Calculated properties

- SnMgSeTe (P3m1), on the lattice of PbMgSeTe: r²SCAN ⟨dNN⟩ 2.735 Å, mean distance d_avg of the 4 nearest atoms from the Sn site 2.984 Å
- Cu2InAlO4 (C2/m), +1.6% uniaxial strain along [010], other dimensions held: LDA ⟨dNN⟩ 1.871 Å, shortest O nearest-neighbour distance 1.821 Å, longest O–neighbour distance in the first coordination sphere 2.168 Å
- TiNiSi2 (P4/mmm), +3% biaxial strain in the (001) plane, other dimensions held: PBEsol ⟨dNN⟩ 2.617 Å, shortest Ti nearest-neighbour distance 2.617 Å, longest Ti–neighbour distance in the first coordination sphere 2.749 Å
- HfRuN2 (P3m1): PBEsol (remark: doubtful: the cells may differ in a second way, such as a distortion that only some of them made, so their differences needn't come from the stated change) ⟨dNN⟩ 2.065 Å, mean distance d_avg of the 6 nearest atoms from the Ru site 2.295 Å
- CdGe2SnO5 (P3m1), on the lattice of MgGe2SnO5: rev-vdW-DF2 ⟨dNN⟩ 2.093 Å, mean distance d_avg of the 3 nearest atoms from the Cd site 2.074 Å
- BaSrSnTiO6 (Pmmm), +1.5% uniaxial strain along [001], other dimensions held: PBEsol ⟨dNN⟩ 2.156 Å, shortest Sr nearest-neighbour distance 2.831 Å, longest Sr–neighbour distance in the first coordination sphere 2.888 Å
- Bi2Se2Te, 2D slab, +0.75% biaxial strain in its plane: PBE ⟨dNN⟩ 2.975 Å, vertical distance between the top and bottom atoms 7.250 Å, shortest Te nearest-neighbour distance 3.272 Å, longest Te–neighbour distance in the first coordination sphere 3.272 Å
- InAlNSb (R3m), on the lattice of InGaNSb: PBE ⟨dNN⟩ 2.180 Å, d_avg (Al site to first-shell neighbours) 1.870 Å